Simulation summary

Q: What does LDA (VWN) give for Hf-site Sn in rock-salt HfN (space group Fm-3m) (25% Sn-doped) (remark: doubtful)?
A: The density of states within about 0.4 eV of the Fermi level is 0.348 states/eV per atom.

Task: estimate the DFT-PBE result for a neutral Si-site vacancy (site 2 of 4) in TaSiC₂ (space group P3m1) (simulation box of 48 atoms).
Answer: density of states within about 0.4 eV of the Fermi level 0.312 states/eV per atom

Q: What does revPBE give for In-site Sn in ε-InAu₃ (25% Sn-doped)?
A: The density of states within about 0.4 eV of the Fermi level is 0.336 states/eV per atom.

Q: What does rev-vdW-DF2 give for Ti-site Hf (site 1 of 2) in MoTaTi₂Se₈ (space group Pmm2) (1 in every 4 substituted)?
A: The density of states within about 0.4 eV of the Fermi level is 0.512 states/eV per atom.

Q: What does DFT-r2SCAN give for a neutral C-site vacancy in Ge₅C (space group P-1) (simulation box of 24 atoms)?
A: The density of states within about 0.4 eV of the Fermi level is 0.171 states/eV per atom.

Task: estimate the DFT-PBEsol result for N-site Cl (site 1 of 4) in ZrHf₆N₇ (space group C2/m) (14.3% Cl-doped).
Answer: density of states within about 0.4 eV of the Fermi level 0.289 states/eV per atom

Task: estimate the DFT-PBEsol result for Al₂In₂Na₃K (space group P-4m2).
Answer: density of states within about 0.4 eV of the Fermi level 0.219 states/eV per atom

Task: estimate the rev-vdW-DF2 result for S substituting for Se (site 1 of 3) in NbMoSe3Te (space group P3m1) (1 in 12) (remark: doubtful: the cells may differ in a second way, such as a distortion that only some of them made, so their differences needn't come from the stated change).
Answer: density of states within about 0.4 eV of the Fermi level 0.496 states/eV per atom

Q: What does DFT (LDA) give for Si substituting for Al (next to 10 Al and 3 Co) in Co2Al5 (space group P63/mmc) (1 in 20) (remark: doubtful: the average over energy may be far from the value at the Fermi level itself, and can even change the other way)?
A: The density of states within about 0.4 eV of the Fermi level is 0.285 states/eV per atom.

Task: estimate the revPBE result for a neutral Zr-site vacancy in ZrHfCN (space group R3m) (simulation box of 28 atoms).
Answer: density of states within about 0.4 eV of the Fermi level 0.169 states/eV per atom

Q: What does DFT-PBEsol give for Nb₂Ta₂TiHfC₆ (space group P3m1)?
A: The density of states within about 0.4 eV of the Fermi level is 0.308 states/eV per atom.

Task: estimate the PW91 result for PtGe₂ (space group Pnnm) ((100) biaxial strain, ε_∥ = +1%).
Answer: density of states within about 0.4 eV of the Fermi level 0.402 states/eV per atom

Task: estimate the DFT-PBE result for a neutral Al-site vacancy (site 2 of 5) in Al₉Nb₂Ti (space group C2/m) (simulation box of 36 atoms).
Answer: density of states within about 0.4 eV of the Fermi level 0.403 states/eV per atom

Q: What does DFT (LDA) give for Ge-site As (site 2 of 3) in ordered WGe₀.₇₅Si₁.₂₅ (space group Amm2) (1 in every 6 substituted)?
A: The density of states within about 0.4 eV of the Fermi level is 0.193 states/eV per atom.

Q: What does WC give for HfTiCN (space group P4mm)?
A: The density of states within about 0.4 eV of the Fermi level is 0.272 states/eV per atom.

Q: What does DFT (LDA) give for Co-site Pt in CoFe₇ (space group Im-3m) (1 in every 4 substituted)?
A: The density of states within about 0.4 eV of the Fermi level is 1.100 states/eV per atom, the spin polarisation near the Fermi level is 8.63 %, the net spin moment of the cell is 65.22 μB and the largest spin moment on one atom is 2.181 μB.

Task: estimate the RPBE result for a neutral Ti-site vacancy (site 1 of 3) in Ti₇WN₈ (space group P-3m1) (simulation box of 32 atoms).
Answer: density of states within about 0.4 eV of the Fermi level 0.493 states/eV per atom

Task: estimate the DFT-PBEsol result for As-site P in Cu₂As (space group P4/nmm) (12.5% P-doped).
Answer: density of states within about 0.4 eV of the Fermi level 0.302 states/eV per atom

Task: estimate the DFT-PBEsol result for a neutral Mn vacancy in MnB2 (space group P6/mmm) (24-atom cell).
Answer: density of states within about 0.4 eV of the Fermi level 0.323 states/eV per atom, spin polarisation near the Fermi level 18.97 %, net spin moment of the cell 3.668 μB and largest spin moment on one atom 2.252 μB

Task: estimate the DFT-PBEsol result for Ge substituting for C in rock-salt HfC (space group Fm-3m) (1 in 16).
Answer: density of states within about 0.4 eV of the Fermi level 0.154 states/eV per atom

Q: What does LAK give for LuHf2Zr (space group P-6m2)?
A: The density of states within about 0.4 eV of the Fermi level is 0.786 states/eV per atom.

Task: estimate the DFT-PBE result for Ti-site Ta in Al₄CuTi (space group P4/nmm) (1 in every 4 substituted).
Answer: density of states within about 0.4 eV of the Fermi level 0.649 states/eV per atom

Task: estimate the PW91 result for LiBe₂ (space group Fd-3m).
Answer: density of states within about 0.4 eV of the Fermi level 0.248 states/eV per atom

Q: What does DFT-PBEsol give for Al substituting for Mg in MgCuSn (space group F-43m) (1 in 8)?
A: The density of states within about 0.4 eV of the Fermi level is 0.311 states/eV per atom.

Q: What does DFT-PBE give for Ge substituting for Si in Ti5Si3 (space group P63/mcm) (8.33% Ge)?
A: The density of states within about 0.4 eV of the Fermi level is 0.720 states/eV per atom.

Task: estimate the DFT-PBE result for WN (space group P6₃/mmc).
Answer: density of states within about 0.4 eV of the Fermi level 0.355 states/eV per atom

Task: estimate the AM05 result for D022 Al₃Nb.
Answer: density of states within about 0.4 eV of the Fermi level 0.158 states/eV per atom

Q: What does DFT-r2SCAN give for ordered Si₀.₅Ge₀.₂₅Sn₀.₂₅ (space group P3m1)?
A: The density of states within about 0.4 eV of the Fermi level is 0.073 states/eV per atom.

Q: What does r2SCAN+D3(BJ) give for Sn₅Ba (space group P6/mmm) (remark: doubtful)?
A: The density of states within about 0.4 eV of the Fermi level is 0.401 states/eV per atom.

Task: estimate the rev-vdW-DF2 result for Mo₂ZrWSe₈ (space group Pmm2).
Answer: density of states within about 0.4 eV of the Fermi level 0.351 states/eV per atom and energy of mixing from WMo3Se8 and WZr3Se8 in the Pmm2 structure 41.37 meV/atom

Task: estimate the DFT-PBE result for hexagonal Ta5Si3 (space group P63/mcm).
Answer: density of states within about 0.4 eV of the Fermi level 0.616 states/eV per atom

Task: estimate the DFT-PBE result for InTaSe₂ (space group P3m1).
Answer: density of states within about 0.4 eV of the Fermi level 0.407 states/eV per atom